{"formula": "mono-F-terminated Si(100)-(2×1) (one F bonded to each dimer atom)", "case": "etch step (*Si)2SiF2 → the surface without it + SiF2(g) (SiF2 leaving; once the site has reacted with 1 F2), simulation cell with a 1.18 nm² cross-section parallel to the surface", "xc": "r2SCAN+rVV10", "ΔZPE of reaction with the products at infinite separation [eV]": -0.11}